With transition-state theory on r2SCAN+rVV10, we obtain for the reaction OH* + Hacac → acac* + H2O (Hacac = acetylacetone (enol)) on amorphous SiO2 with 4.1×10¹⁴ OH/cm² (in-plane cell area 1.45 nm², pressure of the gas 10 Pa) (remark: not checked against measurements; one patch of a glass that a learned potential made; the slab has a lower form) a −kB d ln k_des/d(1/T) of the gaseous product at 250 °C of 0.41 eV, a base-10 logarithm of the Arrhenius A factor for release of the gaseous product from the surface, in s⁻¹, at 250 °C of 16.0 and a log10[k_des(product) (s⁻¹)] at 250 °C of 12.1.
Calculations on the reaction N-H* + HfI4 → N-HfI3* + HI on amorphous Si3N4 with 4.3 NH2 and 4.3 NH per nm² (1.16 nm² cell, gas at 10 Pa) with transition-state theory on HSE06-D3(BJ)//r2SCAN+rVV10 (remark: not checked against measurements; its edge-sharing tetrahedra may be unusually reactive; one patch of a glass that a learned potential made; other bonds change too; the adsorbed by-product has given its proton to another atom; the slab has a lower form) yield a −kB d ln k_des/d(1/T) of the gaseous product at 250 °C of 1.00 eV and a log10[k_des(product) (s⁻¹)] at 250 °C of 6.2.
Calculations on the reaction OH* + MeSH → SMe* + H2O (MeSH = methanethiol) on amorphous HfO2 with 6.7×10¹⁴ OH/cm² (in-plane cell area 1.19 nm², pressure of the gas 10 Pa) with transition-state theory on rev-vdW-DF2//r2SCAN+rVV10 (remark: not checked against measurements; one patch of a glass that a learned potential made; the product isn't quite the equation's; with estimated vibrations) yield a −kB d ln k_des/d(1/T) of the gaseous product at 250 °C of 0.42 eV and a log10[k_des(product) (s⁻¹)] at 250 °C of 12.9.